DFT results

Ba$_{2}$CoB$_{2}$O$_{6}$ [C2/m, No. 12], (010) face, 7.9 Å thick film by PBEsol+U (remark: not the ground state; doubtful: it includes the strain energy of another functional's geometry) -> surface formation energy 1.0 J m-2
Ti-In compound TiIn$_{2}$ [Cmmm, No. 65], (100) face, 6.3 Å thick film by DFT-r2SCAN -> surface formation energy 1.1 J m-2
disodium cyanamide (Na$_{2}$CN$_{2}$) [C2/m, No. 12], (010) face, 4.9 Å thick film by DFT (LDA) (remark: doubtful: it includes the strain energy of another functional's geometry) -> surface formation energy 0.5 J m-2
lead cadmium zinc selenide PbCd$_{2}$ZnSe$_{4}$ [Cm, No. 8], (010) face, 8.5 Å thick film by DFT-HSE06 -> surface formation energy 0.1 J m-2
W-Ir-Al compound WIr$_{5}$Al$_{4}$ [P4/mmm, No. 123], (110) face, 8.2 Å thick film by r2SCAN+D3(BJ)-ATM -> surface formation energy 2.7 J m-2
tungsten molybdenum chromium carbide WMoCrC$_{3}$ [P3m1, No. 156], (11-20) face, 7.1 Å thick film by MACE-MPA-0 (machine-learned potential) -> surface formation energy 3.2 J m-2
Ba2AuP [R-3m], (11-20) surface, 18.5 Å film by HSEsol+SOC (remark: doubtful: it includes the strain energy of another functional's geometry) -> surface formation energy 0.6 J m-2
Mg-In-Ga compound Mg$_{5}$In$_{2}$Ga [I4/mmm, No. 139], (100) face, 4.5 Å thick film by PET-OMAD-S (machine-learned potential) -> surface formation energy 0.6 J m-2
Zr-Ti-Zn compound Zr$_{4}$TiZn [Cmmm, No. 65], (010) face, 12.9 Å thick film by DFT-r2SCAN -> surface formation energy 1.7 J m-2
Ti-Nb-Mo-Ru compound TiNbMo$_{4}$Ru$_{2}$ [R-3m, No. 166], (11-20) face, 4.4 Å thick film by DFT-HSE06 (remark: doubtful: it includes the strain energy of another functional's geometry) -> surface formation energy 2.5 J m-2
Ti-Ir-Cu-Al compound TiIrCuAl [F-43m, No. 216], (110) face, 6.4 Å thick film by r2SCAN+D3(BJ)-ATM -> surface formation energy 2.2 J m-2
MgIr2 [P63/mmc], (10-10) surface, 4.5 Å film by DFT-r2SCAN -> surface formation energy 2.0 J m-2
Ta-Mo-Fe compound Ta$_{3}$Mo$_{2}$Fe [P4/mmm, No. 123], (101) face, 9.0 Å thick film by DFT (LDA) (remark: doubtful: it includes the strain energy of another functional's geometry) -> surface formation energy 3.6 J m-2
CsK$_{2}$AsO$_{4}$ [I-42m, No. 121], (100) face, 15.9 Å thick film by DFT-HSE06 -> surface formation energy 0.3 J m-2
Ru-Pt-Pd compound RuPt$_{4}$Pd [P4/mmm, No. 123], (110) face, 7.7 Å thick film by MS-B86bl (remark: doubtful: it includes the strain energy of another functional's geometry) -> surface formation energy 2.3 J m-2
palladium gold antimonide Pd$_{3}$AuSb$_{8}$ [R-3, No. 148], (0001) face, 3.8 Å thick film by mBEEF (remark: doubtful: it includes the strain energy of another functional's geometry) -> surface formation energy 0.4 J m-2
GaAlAsSb [Pmc2$_{1}$, No. 26], (010) face, 21.6 Å thick film by PET-OMAD-S (machine-learned potential) -> surface formation energy 0.5 J m-2
Ga3N2P [P3m1], (11-20) surface, 8.5 Å film by DFT-r2SCAN -> surface formation energy 0.7 J m-2
Rh-Pt compound RhPt$_{3}$ [R-3m, No. 166], (11-20) face, 4.1 Å thick film by r2SCAN+SOC (remark: doubtful: it includes the strain energy of another functional's geometry) -> surface formation energy 2.2 J m-2
chromium zirconium tantalum carbide CrZrTaC$_{3}$ [Imm2, No. 44], (010) face, 4.5 Å thick film by HSEsol (remark: doubtful: it includes the strain energy of another functional's geometry) -> surface formation energy 1.8 J m-2
Ni-Au-Zn compound Ni$_{3}$AuZn$_{2}$ [P4/mmm, No. 123], (110) face, 5.9 Å thick film by DFT-r2SCAN -> surface formation energy 1.6 J m-2
hafnium nickel silicide HfNiSi [R-3m, No. 166], (10-11) face, 3.5 Å thick film by DFT-r2SCAN -> surface formation energy 2.0 J m-2
potassium magnesium tin telluride K$_{2}$MgSnTe$_{4}$ [I-42m, No. 121], (100) face, 12.8 Å thick film by PET-OMat-S+D3(BJ) (machine-learned potential) -> surface formation energy 0.3 J m-2
sodium thorium phosphide Na$_{2}$ThP$_{2}$ [P-3m1, No. 164], (11-20) face, 10.9 Å thick film by DFT-r2SCAN -> surface formation energy 0.9 J m-2